{"formula": "[WCl₂(OH)₃(H₂O)]⁻(aq)", "case": "octahedrally coordinated, triplet spin state", "xc": "B3LYP-D4/C-PCM with no outer waters", "length of the shortest W–Cl bond [Å]": 2.459, "d_max(W–Cl) [Å]": 2.467, "smallest W–O bond length to a hydroxido ligand [Å]": 1.944, "maximum W–OH bond distance [Å]": 1.986, "length of the W–O(aqua) bond [Å]": 2.311}
{"formula": "alpha-Al₂O₃", "sg": "R3̄c, no. 167", "case": "defect pair of Si substituting for Al and Hf substituting for Al, charge +1, spin 1/2, about C3 symmetry, nucleus: Hf with 6 O at 2.04 to 2.07 Å, part of the defect, 2.7 Å from the atom with the most spin", "xc": "PBEsol on HSE06 geometries", "remark": "this charge is never the stable one; the isotropic part lacks core polarization", "isotropic component of the ¹⁷⁷Hf hyperfine tensor [MHz]": 4.15, "dipolar ¹⁷⁷Hf hyperfine coupling constant T (A∥ = a_iso + 2T) [MHz]": 4.56}
{"formula": "the reaction cyclo[CH2CH2CH2CHCH]* → cyclo[CH2CH2CHCHCH]* + H* on Pt(111)", "xc": "rev-vdW-DF2", "remark": "this method missed its lab check", "reaction barrier measured from the adsorbed reactant [eV]": 0.74, "Ea,app (from the gas-phase reactant) [eV]": -0.95}
{"formula": "Ga_Si near the Si₃N₄/GaN polar-face interfaces", "case": "2.8 Å into the amorphous Si3N4 from interface 2, the N face, (000-1), of GaN against Si3N4, at a site bonded to 4 N", "xc": "HISS", "remark": "one site in one model; shallow levels aren't counted", "lowest-energy charge state with the Fermi level at the GaN valence band edge [e]": 0.00, "lowest-energy charge state with the Fermi level at the GaN CBM [e]": -1}
{"formula": "α-cristobalite SiO₂(101) surface with 4.9 single silanol groups/nm²", "case": "reaction O-H* + SiH3Cl → O-SiH3* + HCl (first ligand exchange), 1.63 nm² supercell", "xc": "transition-state theory on r²SCAN+rVV10", "remark": "this method missed its lab check on barriers", "log10 k for the surface reaction of the adsorbed reactant (k in s⁻¹, 300 °C)": 4.8, "log10 k for the surface reaction of the adsorbed reactant (k in s⁻¹, 400 °C)": 5.8}
{"formula": "a-InGaZnO₄ model prepared by cooling at 270 K/ps", "case": "O atom (bonded to 1 In and 3 Zn; 2.70 Å from the defect) at two interstitial H from a split H2 (charge 0; as one H on metal and a hydroxyl; the metals nearest to either H are Zn at 1.7 Å, In at 2.1 Å, Zn at 2.5 Å, Zn at 2.5 Å and In at 2.7 Å)", "xc": "r2SCAN", "remark": "not checked against measurements; a learned potential made the glass; with the core hole its sign may differ", "initial-state O 1s core-level binding energy shift relative to the O average in the defect-free film [eV]": -0.03, "initial-state contribution to the O 1s binding energy shift, referenced to the same atom with no defect present [eV]": 0.02}
{"formula": "AlOF in amorphous form", "case": "ligand transfer F* + SiBr4 → Br* + SiFBr3, which hands Br to a top Al atom (originally bonded to 4 F and 2 O), 1.39 nm² surface cell", "xc": "rev-vdW-DF2//r²SCAN+rVV10", "remark": "r2SCAN+rVV10 missed its lab check on barriers; a lower path may exist; includes a rearrangement after desorption; one site of one small amorphous model; the barrier may be largely the molecule's release from another site; the starting site has a lower form", "max_(i<j) (Ej − Ei) along the reaction path, including desorption [eV]": 1.42}
{"formula": "amorphous InGaZnO_x (In/Ga/Zn molar ratio 3/2/1)", "case": "O atom (bonded to 1 In, 1 Ga and 2 Zn; 3.32 Å from the defect) at interstitial H (charge -1; as H on metal; nearest metals In at 1.8 Å, Ga at 2.5 Å, Zn at 2.7 Å, In at 3.0 Å and Ga at 3.1 Å)", "xc": "LAK on r²SCAN geometries", "remark": "such values missed their lab check; a learned potential made the glass; usually not the lowest form at this charge", "NQCC C_Q for ¹⁷O [MHz]": 2.73}
{"formula": "C_i near the SiO₂/4H-SiC(112̄0) interface", "case": "0.7 Å into the amorphous SiO2 from interface 2, bonded to 1 C + 1 O at charge +2, bonded to 1 O + 2 Si at charge -2, Fermi level at the VBM of 4H-SiC, against graphite", "xc": "HSE06", "remark": "one site in one model; includes a wider rearrangement of the stack; not checked against measurements", "formation energy of the +1 charge state [eV]": 1.14, "formation energy of the 0 charge state [eV]": 1.48, "formation energy of the -1 charge state [eV]": 4.59}
{"formula": "ferroelectric LiTaO3", "sg": "R3c", "case": "interstitial As", "xc": "r²SCAN with HSE06 band edges", "remark": "a lower state may be missing; the guest may have taken a host atom's site", "highest stable defect charge state [e]": 5}
{"formula": "MoOI₂* → MoOI* + I* on the Mo/Si-terminated (110) surface of tetragonal MoSi₂", "xc": "rev-vdW-DF2", "remark": "this method puts whole depositions too far uphill", "reaction energy for separately adsorbed reactants and products [eV]": 0.36}
{"formula": "uncovered (110) surface of TiO₂ with the rutile structure", "case": "ordered monolayer of the amine C18H39N (R-NH2 → RNH2*, R = octadecyl), packing density 2.61 molecules/nm², 1 per supercell", "xc": "rev-vdW-DF2", "remark": "sensitive to the slab's thickness", "gauche defect count of the molecular tails [per cell]": 0, "mean count of surface attachment bonds [per molecule]": 1, "bond length between the molecule's anchoring N atom and the substrate Ti [Å]": 2.30}
{"formula": "monoclinic ZrO₂", "case": "defect pair of Nb substituting for Zr and Ga substituting for Zr, charge +1, spin 1/2, about C1 symmetry, nucleus: Ga with 6 O at 1.91 to 2.15 Å, part of the defect, 2.15 Å from the atom with the most spin", "xc": "DD-PBE0 on HSE06 geometries", "remark": "a lower, rearranged state exists; the isotropic part lacks core polarization", "A_iso(⁶⁹Ga) [MHz]": -43.5, "dipolar hyperfine coupling T(⁶⁹Ga) (A∥ = A_iso + 2T) [MHz]": -0.72}
{"formula": "amorphous InGaZnO_x (In/Ga/Zn molar ratio 1/1/2)", "case": "Zn atom (bonded to 4 O; to 5 O without the defect; 2.40 Å from the defect) at an O vacancy holding one H (charge -1; as H on metal; the missing O was bonded to 1 In, 1 Ga and 1 Zn; nearest metals Ga at 1.7 Å, In at 2.2 Å, Zn at 2.4 Å, Zn at 3.1 Å and Zn at 3.2 Å)", "xc": "r2SCAN", "remark": "such values missed their lab check; a learned potential made the glass; it may ionize in a larger cell; metals trap two of the electrons, and in HSE06 such forms are almost never as stable as charge +1", "⁶⁷Zn quadrupolar coupling constant C_Q [MHz]": 34.8, "electric field gradient asymmetry parameter": 0.57}
{"formula": "zincblende AlSb", "case": "La substituting for Al, neutral, off-site La, vacancy–interstitial-like, defect concentration 1×10²⁰ cm⁻³", "xc": "PBEsol (partly with r²SCAN force constants) + T-matrix and Boltzmann transport", "remark": "the same calculation in r2SCAN missed its lab check", "lattice thermal conductivity κL at room temperature for a boundary mean free path of 20 nm [W/m·K]": 2.93, "lattice thermal conductivity κL at room temperature for a boundary mean free path of 100 nm [W/m·K]": 4.73, "lattice thermal conductivity κL at room temperature for a boundary mean free path of 1000 nm [W/m·K]": 7.18}
{"formula": "Mg1 O1", "sg": "Fm3̄m, no. 225", "case": "Na in an interstitial position, q = +1, defect density 1×10²⁰ cm⁻³, RTA at 300 K, without phonon-carrier scattering", "xc": "PBEsol (partly with r²SCAN force constants) + T-matrix and Boltzmann transport", "remark": "the same calculation in r2SCAN missed its lab check on dopants that give free carriers; the defect's scattering is probably a little low; may not be converged in the phonon mesh", "phonon frequency at 50% cumulative lattice thermal conductivity [THz]": 6.3, "Λph at 50% cumulative κph [nm]": 22}